First-principles data

## NiPdRhS4 (Imma, no. 74)
DFT (r2SCAN) results
bulk modulus K: 124 GPa

## C18H12Br2F4N2 (P-1, no. 2)
r2SCAN+rVV10 results
VB1–VB2 splitting: 0.01 eV